First-principles data

Formula; System; Method; Remark; Result
fluorinated wurtzite ZnO(10-10), with 11.9 F per nm²; "surface Zn atom (bonded to 2 O and F, and to Cl of the adsorbate; 1.2 Å below the adsorbate-free surface's top heavy atom) beside reacted SiH2Cl2 (split into ClFH2Si (with F from the slab, with no bond to the surface) and Cl (on Zn)), coverage 0.75 per nm²"; r2SCAN ΔSCF on r2SCAN+rVV10 geometries; "its lab check passed, but had no case like this; the surface is metastable, as it has a lower form; other products may be lower"; "Zn 2p3/2 binding energy shift relative to the substrate peak 0.35 eV; Zn 2p3/2 core-level shift excluding final-state screening, relative to the same line of the substrate -0.11 eV; final-state contribution to the Zn 2p3/2 core-level shift relative to the substrate peak 0.46 eV"
amorphous InGaZnO₄ surface at a coverage of 6.9 OH per nm²; "surface Zn atom (bonded to 4 O; 2.6 Å below the adsorbate-free surface's top heavy atom) beside intact adsorbed (3-dimethylaminopropyl)dimethylindium, at a coverage of 0.86/nm²"; PBEsol ΔSCF on r2SCAN+rVV10 geometries; "its lab check passed, but had no case like this; one small patch, and a learned potential made the glass; the surface is metastable, as it has a lower form; partly dissociated, with a bond stretched by over 18%; a bond of the surface opens"; Zn 2p3/2 binding energy shift relative to the substrate peak -0.04 eV